[HSE06 ΔSCF on r²SCAN+rVV10 geometries] surface of dried amorphous SiO₂, with exposed Si atoms under strain and 1.4 free OH per square nanometre, C atom (in C5H13AlO; bonded to 3 H and Al; one of 2 alike) of reacted AlMe2(OiPr) (inserted into a surface Si-O bond), θ = 0.69 nm⁻² (remark: its lab check passed, but had no case like this; one small patch, and a learned potential made the glass; the surface is metastable, as it has a lower form; other products may be lower): core-level C 1s binding energy (from the vacuum level of the adsorbate-free surface, calibrated to one measured line) = 289.03 eV